Relaxed structures from a DFT study of these cases:
- an O vacancy with 2 N in place of 2 O beside it near the interface of amorphous SiO2 on β-Ga2O3(-201)
- an O vacancy near the interface of amorphous SiO2 on β-Ga2O3(-201)

They can include metastable forms and reference structures, such as a clean host or a free molecule. Learned potentials proposed many of the starting structures, and made any amorphous part.

A periodic cell (Ga60N2O153Si33, charge +3, net moment 1 μB), relaxed in HSE06:
248
Lattice="10.5862 0 0 0.3246 10.5813 0 0 0 27.0751" pbc="T T T"
Ga 8.012 0.603 0.345
Ga 4.118 6.833 0.28
Ga 10.276 2.91 0.617
Ga 1.764 4.782 0.663
O 9.784 1.137 0.843
O 3.512 5.184 0.858
O 5.829 7.183 0.907
O 8.069 9.414 0.904
O 1.43 3.055 1.12
O 8.983 6.549 1.059
O 2.07 0.339 1.209
Ga 6.398 8.846 1.269
O 10.781 8.888 1.272
O 6.971 1.644 1.411
O 3.064 8.004 1.383
O 4.129 2.398 1.471
O 6.307 4.497 1.467
O 5.165 10.116 1.523
O 9.103 3.862 1.604
O 0.861 5.975 1.717
Ga 4.565 4.108 2.188
Ga 0.162 0.103 2.251
Ga 5.335 1.228 2.294
Ga 7.455 3.248 2.27
Ga 6.593 6.125 2.327
Ga 9.048 8.478 2.268
Ga 2.485 2.115 2.379
Ga 1.496 7.57 2.393
Ga 3.536 9.625 2.371
Ga 9.71 5.479 2.52
O 7.206 8.026 2.973
O 0.797 1.54 3.308
O 1.726 9.33 3.322
O 9.541 10.075 3.262
O 3.491 0.757 3.431
O 5.797 2.889 3.438
O 2.995 3.692 3.403
O 7.973 5.35 3.448
O 5.094 5.701 3.4
O 10.051 7.308 3.421
O 6.355 0.148 3.663
O 8.518 2.318 3.686
O 4.52 8.59 3.705
O 10.711 4.425 3.777
O 2.311 6.588 3.813
Ga 8.041 0.627 4.129
Ga 10.233 2.709 4.145
Ga 1.856 4.854 4.18
Ga 4.047 6.907 4.222
Ga 6.197 9.075 4.212
Ga 3.445 0.943 5.245
Ga 5.627 3.082 5.223
Ga 1.589 9.42 5.188
Ga 7.812 5.22 5.264
Ga 9.992 7.321 5.264
O 5.096 1.436 5.896
O 7.286 3.577 5.903
O 9.473 5.682 5.927
O 1.055 7.806 5.906
O 3.234 9.877 5.886
O 0.094 0.023 6.009
O 7.911 0.713 6.044
O 6.638 6.416 6.032
O 8.801 8.503 6.042
O 2.297 2.13 6.066
O 10.111 2.819 6.053
O 4.495 4.251 6.098
O 1.731 4.944 6.082
O 3.887 7.053 6.102
O 6.067 9.178 6.071
Ga 0.713 1.567 6.994
Ga 8.333 2.461 7.041
Ga 2.915 3.687 7.028
Ga 5.094 5.81 7.036
Ga 7.261 7.918 7.047
Ga 9.45 10.049 6.998
Ga 6.142 0.365 7.06
Ga 10.54 4.558 7.056
Ga 2.133 6.683 7.074
Ga 4.281 8.813 7.074
O 9.506 1.216 8.069
O 1.155 3.325 8.081
O 3.351 5.45 8.139
O 0.591 6.078 8.121
O 5.505 7.578 8.069
O 7.657 9.691 8.08
O 4.918 10.361 8.149
O 6.783 1.871 8.178
O 8.983 3.955 8.168
O 2.75 8.22 8.154
O 1.663 0.519 8.317
O 10.428 8.986 8.338
O 3.899 2.652 8.36
O 6.107 4.81 8.351
O 8.268 6.859 8.362
Ga 3.36 0.968 8.798
Ga 5.601 3.12 8.815
Ga 9.998 7.266 8.797
Ga 1.549 9.408 8.831
Ga 7.814 5.159 8.88
Ga 9.347 1.384 9.889
Ga 1.063 3.449 9.902
Ga 5.368 7.695 9.874
Ga 7.613 9.748 9.887
Ga 3.258 5.535 9.97
O 0.413 1.849 10.528
O 7.032 8.118 10.481
O 9.251 10.281 10.494
O 2.722 3.884 10.59
O 3.103 1.033 10.689
O 5.566 3.344 10.697
O 4.901 6.1 10.653
O 2.073 6.74 10.739
O 9.883 7.319 10.693
O 4.327 8.94 10.703
O 10.486 4.573 10.788
O 7.686 5.247 10.82
O 1.479 9.477 10.766
O 8.216 2.428 10.988
O 6.312 0.138 11.233
Ga 8.141 7.084 11.537
Ga 2.777 8.3 11.575
Ga 4.34 0.019 11.661
Ga 0.557 6.112 11.732
Ga 10.326 9.158 11.672
Ga 1.434 0.831 11.75
Ga 6.485 2.121 11.767
Ga 9.002 3.968 11.788
Ga 5.928 4.984 11.807
Ga 3.605 2.949 12.003
O 8.657 8.691 12.518
O 4.843 1.638 12.566
O 10.56 0.135 12.695
O 4.356 4.51 12.828
O 0.594 7.798 12.842
O 2.041 2.275 12.868
O 9.365 5.537 12.874
O 3.391 9.853 12.886
Ga 7.695 10.181 12.886
O 1.564 5.053 12.981
O 7.057 6.503 13.045
O 3.519 7.301 13.005
O 6.874 3.565 13.108
O 9.764 2.864 13.223
Ga 9.185 1.124 13.451
Ga 3.179 5.65 13.649
Ga 0.869 3.467 13.692
Si 8.334 6.101 14.035
Ga 4.251 8.651 14.003
N 6.014 9.83 14.021
Si 10.782 7.795 14.439
N 5.448 0.079 14.81
Si 6.836 3.697 14.778
O 9.254 7.255 14.754
O 0.604 9.26 14.981
O 7.789 4.986 15.07
O 1.232 6.748 15.076
O 7.458 2.327 15.385
O 0.701 4.053 15.405
O 4.621 7.569 15.364
O 9.267 0.517 15.534
O 5.379 3.932 15.461
O 3.057 5.218 15.607
Si 1.356 5.397 15.95
Si 0.438 10.398 16.124
O 1.171 1.038 16.297
Si 8.049 1.243 16.437
O 3.099 2.841 16.394
Si 4.079 4.11 16.406
Si 4.754 8.116 16.862
O 3.804 9.445 16.918
O 6.92 0.275 17.024
O 6.308 8.489 17.149
Si 2.059 1.998 17.319
O 0.859 5.775 17.399
O 0.36 9.567 17.47
O 8.903 1.826 17.636
O 4.42 4.597 17.897
O 4.176 7.128 17.993
Si 6.71 9.735 18.106
O 3.055 1.144 18.234
O 8.003 4.136 18.204
O 1.192 2.909 18.324
Si 3.742 10.182 18.382
O 9.1 6.397 18.727
Si 4.821 5.903 18.83
O 6.417 6.133 18.784
Si 10.714 6.221 18.788
Si 8.403 2.731 18.881
O 5.301 10.088 18.878
Si 0.898 9.202 18.97
Si 7.835 5.462 19.125
O 7.908 9.401 19.121
O 0.751 7.626 19.22
O 2.467 9.544 19.159
O 7.07 2.097 19.534
Si 0.574 3.419 19.76
O 0.504 5.032 19.789
O 9.662 2.819 19.871
O 10.447 10.049 19.871
O 4.264 5.873 20.331
Si 8.923 9.72 20.36
O 7.817 4.971 20.653
O 1.396 3.005 21.05
Si 6.894 1.522 21.058
O 8.014 0.381 21.173
O 5.423 0.898 21.241
O 9.081 8.473 21.363
O 3.289 10.279 21.727
Si 7.244 4.333 22.039
Si 4.346 5.572 21.954
O 7.288 2.718 22.052
Si 4.107 0.81 22.178
O 3.51 2.288 22.231
O 5.68 4.693 22.175
O 2.976 4.789 22.328
Si 2.301 3.323 22.354
O 0.883 8.76 22.545
Si 9.833 8.596 22.805
Si 2.149 9.765 22.829
O 4.49 6.865 22.916
O 8.228 4.886 23.177
O 1.165 0.568 23.301
O 9.278 9.948 23.516
O 9.343 7.284 23.61
O 4.581 0.472 23.679
O 1.411 3.092 23.709
O 3.057 9.187 24.026
Si 8.249 6.189 24.136
O 6.723 6.644 24.224
Si 0.882 1.711 24.378
Si 5.208 7.162 24.375
Si 4.399 9.882 24.647
O 9.891 1.591 24.719
O 5.502 8.735 24.696
Si 8.978 0.228 24.877
O 7.656 0.706 25.641
O 8.674 5.774 25.624
O 4.28 6.625 25.569
O 1.623 1.424 25.809
O 9.92 9.725 25.938
O 4.064 10.492 26.112
O 10.797 7.233 26.305
O 1.8 9.364 26.334
Si 2.239 0.172 26.643
O 10.705 4.647 26.713
Si 0.364 8.781 26.687
Si 9.766 6.044 26.751

A periodic cell (Ga60N2O153Si33, charge +2, net moment 2 μB), relaxed in HSE06:
248
Lattice="10.5862 0 0 0.3246 10.5813 0 0 0 27.0751" pbc="T T T"
Ga 4.104 6.83 0.312
Ga 7.998 0.6 0.364
Ga 10.262 2.907 0.652
Ga 1.756 4.773 0.69
O 9.772 1.131 0.853
O 3.505 5.174 0.871
O 5.818 7.178 0.928
O 8.051 9.408 0.909
O 1.422 3.043 1.134
O 8.977 6.553 1.076
O 2.063 0.33 1.225
Ga 6.382 8.843 1.301
O 10.77 8.89 1.28
O 6.951 1.643 1.421
O 3.043 7.999 1.399
O 4.116 2.391 1.493
O 6.295 4.492 1.489
O 5.144 10.111 1.54
O 9.08 3.869 1.612
O 0.843 5.974 1.719
Ga 4.555 4.1 2.219
Ga 0.149 0.093 2.272
Ga 5.319 1.222 2.323
Ga 7.441 3.242 2.296
Ga 9.037 8.466 2.273
Ga 2.472 2.107 2.406
Ga 6.579 6.119 2.354
Ga 1.484 7.556 2.426
Ga 3.52 9.617 2.404
Ga 9.697 5.473 2.547
O 7.196 8.02 2.985
O 0.781 1.536 3.318
O 1.708 9.32 3.339
O 9.524 10.066 3.264
O 2.982 3.685 3.42
O 5.08 5.691 3.421
O 10.046 7.3 3.426
O 3.472 0.749 3.457
O 5.784 2.884 3.461
O 7.96 5.349 3.475
O 6.349 0.132 3.662
O 8.518 2.304 3.685
O 4.514 8.564 3.704
O 10.708 4.406 3.782
O 2.308 6.56 3.822
Ga 8.031 0.619 4.144
Ga 10.225 2.696 4.191
Ga 1.846 4.834 4.227
Ga 6.181 9.066 4.232
Ga 4.037 6.892 4.262
Ga 1.564 9.416 5.216
Ga 3.404 0.943 5.282
Ga 5.599 3.083 5.254
Ga 7.789 5.213 5.299
Ga 9.964 7.314 5.274
O 5.074 1.422 5.886
O 7.27 3.56 5.909
O 9.459 5.671 5.936
O 1.036 7.787 5.895
O 3.219 9.858 5.883
O 0.076 0.033 6.017
O 7.9 0.706 6.041
O 8.758 8.491 6.015
O 2.254 2.138 6.079
O 10.091 2.817 6.082
O 4.461 4.246 6.124
O 1.707 4.931 6.113
O 6.602 6.393 6.072
O 3.867 7.041 6.127
O 6.028 9.159 6.076
Ga 9.422 10.043 6.992
Ga 6.105 0.35 7.057
Ga 0.697 1.559 7.064
Ga 8.319 2.451 7.071
Ga 2.889 3.668 7.084
Ga 10.516 4.55 7.095
Ga 5.054 5.798 7.098
Ga 2.106 6.678 7.094
Ga 7.221 7.912 7.062
Ga 4.243 8.808 7.116
O 7.633 9.663 8.034
O 9.5 1.225 8.1
O 1.116 3.321 8.133
O 0.564 6.078 8.14
O 5.464 7.573 8.125
O 2.702 8.212 8.149
O 6.769 1.842 8.152
O 8.944 3.975 8.178
O 3.314 5.448 8.168
O 4.897 10.347 8.153
O 1.69 0.499 8.337
O 10.399 8.975 8.275
O 3.887 2.616 8.366
O 6.067 4.76 8.386
O 8.225 6.857 8.373
Ga 5.588 3.054 8.845
Ga 9.959 7.279 8.775
Ga 3.373 0.939 8.925
Ga 7.764 5.161 8.9
Ga 1.506 9.402 8.854
Ga 7.526 9.793 9.827
Ga 9.342 1.399 9.949
Ga 5.292 7.738 9.949
Ga 1.011 3.428 9.976
Ga 3.199 5.566 10.005
O 9.18 10.28 10.445
O 6.99 8.141 10.531
O 0.43 1.806 10.582
O 2.666 3.915 10.608
O 4.873 6.075 10.649
O 5.544 3.2 10.722
O 9.86 7.312 10.655
O 1.33 9.429 10.708
O 3.173 1.127 10.765
O 7.572 5.295 10.847
O 4.229 8.934 10.79
O 8.207 2.514 10.943
O 10.425 4.596 10.85
O 2.096 6.787 10.851
O 6.214 0.187 11.039
Ga 8.151 7.064 11.52
Ga 10.254 9.219 11.636
Ga 5.799 4.807 11.693
Ga 0.526 6.179 11.69
Ga 8.9 4.021 11.83
Ga 2.7 8.393 11.774
Ga 1.454 0.745 11.873
Ga 6.491 1.979 11.885
Ga 3.56 2.821 11.95
Ga 4.544 10.528 12.011
O 8.648 8.659 12.506
O 10.407 0.189 12.682
O 4.802 1.634 12.71
Ga 7.323 9.864 12.684
O 2.859 10.03 12.721
O 4.261 4.449 12.779
O 9.119 5.752 12.825
O 0.573 7.85 12.846
O 1.974 2.324 12.904
O 1.451 5.163 13.018
O 6.854 3.78 13.104
O 3.659 7.282 13.12
N 7.565 0.979 13.172
N 5.63 9.413 13.245
O 9.739 3.049 13.293
O 6.888 6.788 13.321
Ga 9.326 1.294 13.584
Ga 3.123 5.63 13.573
Ga 0.875 3.544 13.706
Ga 5.279 7.72 13.888
Si 8.258 6.281 14.134
Si 10.782 7.883 14.444
Si 6.824 3.84 14.767
O 9.252 7.376 14.818
O 0.579 9.357 14.967
O 7.795 5.103 15.133
O 1.193 6.839 15.131
O 7.442 2.472 15.409
O 5.366 4.048 15.446
O 0.683 4.114 15.428
O 9.287 0.652 15.508
O 4.998 7.161 15.549
O 3.021 5.284 15.587
Si 1.342 5.464 15.95
Si 0.448 10.477 16.11
O 1.173 1.117 16.273
Si 8.021 1.338 16.398
O 3.113 2.93 16.39
Si 4.068 4.219 16.387
O 3.977 9.371 16.798
O 6.892 0.324 16.904
Si 4.928 8.04 16.871
O 6.466 8.481 17.178
Si 2.106 2.036 17.288
O 0.877 5.792 17.424
O 0.351 9.65 17.46
O 8.866 1.833 17.647
O 4.41 4.687 17.889
O 3.133 1.109 18.086
O 4.265 7.232 18.108
Si 6.784 9.797 18.054
O 8.024 4.163 18.229
Si 3.828 10.148 18.235
O 1.264 2.894 18.364
Si 10.741 6.247 18.805
O 9.123 6.417 18.781
O 5.365 10.124 18.813
Si 8.41 2.75 18.894
Si 4.839 5.938 18.876
O 6.44 6.134 18.868
Si 0.952 9.241 18.926
O 2.536 9.543 19.026
O 8.012 9.552 19.065
Si 7.865 5.472 19.172
O 0.769 7.67 19.201
O 7.075 2.133 19.566
Si 0.604 3.434 19.765
O 0.539 5.051 19.8
O 9.69 2.831 19.856
O 10.55 10.09 19.887
Si 9.006 9.789 20.337
O 4.258 5.861 20.368
O 7.865 4.955 20.694
Si 6.921 1.524 21.08
O 1.388 3.022 21.08
O 8.093 0.434 21.174
O 5.467 0.854 21.269
O 9.108 8.523 21.33
O 3.3 10.252 21.726
Si 4.359 5.566 21.984
O 7.287 2.713 22.095
Si 7.263 4.327 22.071
Si 4.121 0.786 22.169
O 3.526 2.267 22.183
O 5.703 4.702 22.197
Si 2.323 3.306 22.366
O 3.003 4.768 22.373
O 0.885 8.756 22.555
Si 9.83 8.609 22.791
Si 2.158 9.752 22.833
O 4.492 6.862 22.942
O 8.237 4.876 23.219
O 1.184 0.56 23.303
O 9.274 9.95 23.52
O 9.326 7.291 23.578
O 4.559 0.478 23.689
O 1.45 3.07 23.73
O 3.06 9.175 24.034
Si 8.253 6.197 24.151
O 6.725 6.644 24.243
Si 0.899 1.695 24.392
Si 5.211 7.166 24.399
O 9.906 1.578 24.72
O 5.509 8.742 24.696
Si 4.396 9.88 24.658
Si 8.984 0.223 24.889
O 8.687 5.801 25.638
O 4.284 6.639 25.595
O 7.666 0.708 25.653
O 1.633 1.409 25.822
O 9.924 9.71 25.938
O 4.066 10.481 26.126
O 10.806 7.227 26.321
O 1.803 9.357 26.343
Si 2.243 0.161 26.666
O 10.697 4.64 26.73
Si 0.366 8.776 26.702
Si 9.773 6.044 26.779

A periodic cell (Ga60N2O153Si33, charge +1, net moment 1 μB), relaxed in HSE06:
248
Lattice="10.5862 0 0 0.3246 10.5813 0 0 0 27.0751" pbc="T T T"
Ga 4.106 6.833 0.318
Ga 7.998 0.598 0.373
Ga 10.263 2.904 0.663
Ga 1.757 4.771 0.698
O 9.775 1.126 0.852
O 3.508 5.171 0.862
O 5.821 7.178 0.93
O 8.05 9.405 0.909
O 1.427 3.038 1.128
O 8.976 6.549 1.074
O 2.067 0.327 1.224
Ga 6.382 8.842 1.321
O 10.768 8.89 1.278
O 6.947 1.643 1.42
O 3.041 8 1.398
O 4.118 2.388 1.495
O 6.296 4.486 1.489
O 5.142 10.111 1.54
O 9.076 3.869 1.608
O 0.838 5.98 1.708
Ga 4.557 4.096 2.226
Ga 0.151 0.087 2.279
Ga 5.32 1.219 2.335
Ga 7.441 3.238 2.307
Ga 9.038 8.464 2.277
Ga 2.474 2.104 2.41
Ga 6.581 6.113 2.355
Ga 1.486 7.552 2.434
Ga 3.522 9.614 2.415
Ga 9.696 5.472 2.553
O 7.2 8.014 2.987
O 0.782 1.535 3.313
O 1.708 9.317 3.339
O 9.525 10.062 3.263
O 2.98 3.684 3.413
O 5.079 5.687 3.413
O 10.045 7.296 3.426
O 3.474 0.746 3.46
O 5.784 2.878 3.467
O 7.959 5.341 3.475
O 6.359 0.117 3.653
O 8.526 2.291 3.675
O 4.527 8.55 3.695
O 10.718 4.395 3.765
O 2.317 6.546 3.81
Ga 8.034 0.611 4.159
Ga 10.227 2.692 4.199
Ga 1.849 4.826 4.241
Ga 6.187 9.058 4.247
Ga 4.041 6.884 4.272
Ga 1.554 9.415 5.225
Ga 3.404 0.935 5.294
Ga 5.599 3.075 5.268
Ga 7.787 5.211 5.307
Ga 9.956 7.316 5.283
O 5.082 1.405 5.875
O 7.277 3.55 5.895
O 9.466 5.66 5.917
O 1.038 7.774 5.876
O 3.22 9.842 5.865
O 0.063 0.033 6.008
O 7.896 0.701 6.044
O 8.746 8.493 6.012
O 2.255 2.136 6.08
O 10.093 2.816 6.079
O 4.455 4.244 6.117
O 1.709 4.924 6.116
O 6.597 6.389 6.069
O 3.865 7.028 6.126
O 6.025 9.148 6.08
Ga 9.409 10.044 7.014
Ga 6.101 0.345 7.078
Ga 0.69 1.556 7.071
Ga 8.313 2.451 7.083
Ga 2.894 3.662 7.105
Ga 10.513 4.548 7.104
Ga 5.056 5.785 7.113
Ga 2.101 6.67 7.099
Ga 7.215 7.909 7.082
Ga 4.237 8.797 7.119
O 9.499 1.224 8.094
O 6.765 1.843 8.144
O 1.118 3.318 8.135
O 0.555 6.081 8.129
O 5.457 7.551 8.12
O 2.691 8.207 8.13
O 7.622 9.66 8.053
O 4.879 10.341 8.13
O 8.94 3.978 8.165
O 3.312 5.439 8.175
O 1.692 0.485 8.313
O 10.404 8.96 8.253
O 3.906 2.604 8.366
O 6.071 4.734 8.39
O 8.23 6.834 8.351
Ga 9.951 7.277 8.788
Ga 3.368 0.933 8.927
Ga 5.599 3.032 8.91
Ga 7.761 5.151 8.922
Ga 1.503 9.397 8.855
Ga 7.483 9.812 9.871
Ga 9.328 1.404 9.957
Ga 1.007 3.418 9.989
Ga 3.202 5.549 10.024
Ga 5.289 7.707 9.953
O 9.171 10.276 10.414
O 6.987 8.119 10.493
O 0.432 1.789 10.566
O 2.669 3.894 10.605
O 3.154 1.116 10.749
O 4.882 6.043 10.657
O 9.847 7.313 10.654
O 4.197 8.906 10.734
O 1.318 9.408 10.694
O 5.56 3.173 10.771
O 10.423 4.604 10.831
O 2.087 6.768 10.848
O 8.205 2.538 10.911
O 7.575 5.298 10.852
O 6.117 0.22 10.985
Ga 8.129 7.084 11.53
Ga 10.239 9.234 11.628
Ga 5.807 4.777 11.732
Ga 0.508 6.181 11.698
Ga 8.893 4.028 11.817
Ga 2.692 8.387 11.761
Ga 1.465 0.737 11.884
Ga 6.503 1.905 11.987
Ga 3.56 2.804 11.96
Ga 4.585 10.51 11.955
O 8.641 8.668 12.495
O 10.417 0.186 12.668
O 4.752 1.615 12.724
O 2.885 10.017 12.694
O 4.244 4.439 12.788
O 9.131 5.768 12.826
O 0.579 7.856 12.839
O 1.959 2.322 12.9
Ga 7.383 9.923 12.858
O 1.432 5.154 13.021
O 6.864 3.826 13.146
O 3.646 7.269 13.111
N 5.65 9.38 13.187
O 9.726 3.051 13.252
O 6.892 6.795 13.299
N 7.463 1.011 13.352
Ga 9.219 1.29 13.437
Ga 3.105 5.62 13.564
Ga 0.847 3.527 13.7
Ga 5.27 7.716 13.861
Si 8.265 6.31 14.126
Si 10.786 7.905 14.434
Si 6.842 3.884 14.809
O 9.248 7.419 14.806
O 0.603 9.368 14.962
O 1.171 6.84 15.129
O 7.79 5.176 15.16
O 0.672 4.107 15.424
O 5.358 4.098 15.448
O 9.291 0.654 15.52
O 4.996 7.181 15.536
O 7.478 2.617 15.578
O 3.005 5.292 15.589
Si 1.326 5.462 15.936
Si 0.434 10.498 16.095
O 1.182 1.122 16.278
Si 8.032 1.348 16.379
O 3.116 2.936 16.393
Si 4.06 4.233 16.382
O 3.981 9.383 16.796
O 6.882 0.345 16.893
Si 4.935 8.054 16.858
O 6.471 8.491 17.175
Si 2.107 2.041 17.284
O 0.865 5.784 17.418
O 0.367 9.651 17.445
O 8.867 1.77 17.682
O 4.389 4.695 17.894
Si 6.788 9.821 18.034
O 3.132 1.121 18.098
O 4.281 7.244 18.102
O 8.06 4.154 18.229
Si 3.833 10.159 18.231
O 1.268 2.901 18.367
Si 10.741 6.25 18.796
O 9.123 6.425 18.785
O 5.371 10.137 18.81
Si 8.421 2.731 18.887
Si 4.843 5.943 18.864
O 6.446 6.113 18.855
Si 0.961 9.243 18.904
O 2.546 9.544 19.026
O 8.01 9.565 19.058
Si 7.875 5.463 19.163
O 0.778 7.671 19.19
O 7.07 2.16 19.58
Si 0.602 3.439 19.76
O 0.536 5.056 19.8
O 9.693 2.828 19.866
O 10.56 10.085 19.878
Si 9.012 9.799 20.318
O 4.27 5.875 20.364
O 7.869 4.963 20.693
Si 6.934 1.533 21.081
O 1.385 3.035 21.082
O 8.112 0.449 21.163
O 5.486 0.85 21.288
O 9.105 8.539 21.325
O 3.309 10.254 21.725
Si 4.369 5.572 21.975
O 7.294 2.716 22.108
Si 7.271 4.332 22.066
Si 4.127 0.793 22.167
O 3.533 2.274 22.161
O 5.71 4.706 22.198
Si 2.33 3.312 22.358
O 3.013 4.773 22.369
O 0.885 8.764 22.552
Si 9.828 8.623 22.783
Si 2.16 9.758 22.826
O 4.498 6.863 22.941
O 8.243 4.885 23.217
O 1.188 0.568 23.293
O 9.278 9.964 23.519
O 9.323 7.305 23.574
O 4.54 0.5 23.698
O 1.469 3.071 23.731
O 3.058 9.179 24.031
Si 8.259 6.205 24.149
O 6.729 6.647 24.25
Si 0.915 1.696 24.391
Si 5.216 7.174 24.395
O 9.922 1.581 24.726
O 5.517 8.755 24.665
Si 4.394 9.884 24.653
Si 8.994 0.229 24.893
O 8.698 5.805 25.633
O 4.29 6.663 25.597
O 7.678 0.717 25.657
O 1.655 1.401 25.815
O 9.927 9.707 25.933
O 4.073 10.463 26.131
O 0.222 7.227 26.319
O 1.803 9.355 26.341
Si 2.25 0.153 26.67
O 10.7 4.637 26.73
Si 0.368 8.775 26.704
Si 9.779 6.042 26.783
